At the HISS level, a Si dangling bond (backed by two Si and one O) near the interface of SiO2 on Si(001) (model 3) (0.7 Å into the Si from interface 2, total charge +1, reaction: Si-H + H in a bond of the channel → bare Si + H2) (remark: one path at one site in one model; the H2 is bound to the site; the same calculation in HSE06 missed its lab check) shows an initial-state energy EIS referenced to an isolated neutral DB, H2(g) and a hole at the silicon valence band edge of -0.72 eV, a transition state (TS) energy with the noninteracting neutral dangling bond, H2 gas molecule and Si valence-band-edge hole as the reference of 0.63 eV and a product-state energy referenced to the neutral dangling bond alone, gaseous H2 and a hole at the valence band edge of Si of -0.26 eV.